Simulation summary

## aqueous conversion of [Mg(NO3)(OH)(H2O)4] (octahedral, singlet, ligand bound by 1 O) to [Mg(NO3)(OH)(H2O)3] (trigonal bipyramidal, singlet, ligand bound by 1 O), balanced by liquid water; ligand, in any protonation state: nitrate
r2SCAN-D4/SMD//B3LYP-D4 with no outer waters results
remark: not checked against measurements
Gibbs energy change under standard-state conditions at 25 °C: 12.2 kJ/mol

## cubic Al₃Sc [Pm3̄m, No. 221], L1_2 phase, under uniaxial tensile stress along [211]
r2SCAN results
ε_trans (⊥ load, ⊥ [011̄]) at ε_axial = +15%: -3.0 %